Within rev-vdW-DF2, a single Al adatom on bare CoSi2(111), ending in a Si-Co-Si trilayer (remark: the same calculation in r2SCAN+rVV10 missed its lab check on barriers) is found to have a lowest-barrier direction's hop activation energy of 0.812 eV.
Within PW6B95-D3(BJ)//ωB97X-D3(BJ), the gas-phase oxidative addition Rh(acac)(cod) + N2H4 → Rh(acac)(NH2)2(cod) (acac: acetylacetonate, cod: 1,5-cyclooctadiene) (remark: the same calculation in ωB97M-V missed its lab check on transition metals' reaction enthalpies) is found to have a reaction enthalpy ΔH$_r$ (298 K) of 27.2 kJ mol⁻¹.
A C atom (in C5H9N2, which has no bond to the surface; bonded to H and 2 N) of reacted 1,3-dimethylimidazol-2-ylidene (turned into C5H9N2 (with H from the slab, with no bond to the surface)) on hydroxylated anatase TiO$_2$(001) slab with 4.7 terminally bound OH per nm² of surface (coverage 0.78 per nm²) was studied in r2SCAN+rVV10 (remark: the real surface's full reconstruction is left out; other products may be lower), where its length of the C–H bond equals 1.08 Å, its length of the C–N bond equals 1.33 Å and its Δz above the uppermost heavy atom of the adsorbate-free surface equals 1.8 Å.
Within HSE06, gold substituting for indium (AuIn) in rhombohedral ZnInGaO$_4$ (space group R3m) (ordered model, neutral) (remark: its small supercell probably lowers the symmetry) is found to have a smallest eigenvalue of the on-site force-constant matrix of Au of 14.5 eV/Å², an Au self-force constant in the principal direction of intermediate stiffness of 34.3 eV/Å² and an on-site IFC of Au (stiffest axis) of 36.7 eV/Å².